{"compound": "WMo3SSe7", "space_group": "P3m1", "method": "evGW0@r2SCAN", "calculated band gap [eV]": 1.1}
{"compound": "Mg4SnSiO8", "space_group": "F-43m", "method": "r2SCAN", "calculated band gap [eV]": 4.0}
{"compound": "ordered Sn0.25Si0.75", "space_group": "R-3m", "method": "MACE-MPA-0 (machine-learned potential)", "remark": "without LO-TO splitting", "highest zone-center phonon [cm-1]": 427}
{"compound": "indium gallium aluminum antimonide In3Ga2Al2Sb7", "space_group": "I-4m2", "method": "r2SCAN", "formation energy [eV/atom]": -0.2}
{"compound": "Tl2SeSO5", "space_group": "P1", "method": "HSE06", "remark": "without LO-TO splitting", "highest zone-center phonon [cm-1]": 1124}
{"compound": "intermetallic VAg", "space_group": "P4/nmm", "method": "HSE06", "remark": "doubtful", "mean Fermi velocity [10⁵ m/s]": 4.132}
{"compound": "zinc-blende gallium antimonide", "system": "(111) in-plane biaxial strain of +1.2%", "method": "PBEsol", "energy relative to the unstrained cell [meV/atom]": 2.115, "mean in-plane stress, positive in tension [GPa]": 1.298}
{"compound": "intermetallic ScMoFe4", "space_group": "F-43m", "method": "PBEsol", "lowest optical phonon at the zone centre (negative if imaginary) [cm⁻¹]": 118.7}
{"compound": "intermetallic Ti2PtPdGa2", "space_group": "P-6m2", "method": "SCAN", "density of states within about 0.2 eV of the Fermi level [states/eV per atom]": 0.570}
{"compound": "Mg6SSe5", "space_group": "C2/m", "method": "r2SCAN", "remark": "doubtful", "electron effective mass [m_e]": 0.31}
{"compound": "ordered In0.5Ga0.5Te", "space_group": "P3m1", "system": "(0001) in-plane biaxial strain of -2.4%", "method": "HSEsol", "calculated band gap [eV]": 1.1}
{"compound": "ordered Hf0.5Zr0.5N", "space_group": "P6_3/mmc", "method": "vdW-DF3-opt1", "volume [Å³/atom]": 12}